DFT results

## BaSrAu2Sn [C2]
rev-vdW-DF2 results
remark: doubtful: it includes the strain energy of another functional's geometry
enthalpy of mixing ΔH_mix from the Immm end members Ba2Au2Sn and Sr2Au2Sn: 10.89 meV/atom